DFT results

ScMnCo [Imma]
functional: the RPA on formation and cohesion (on r²SCAN's orbitals)
RPA atomization energy per atom: 3.72 eV/atom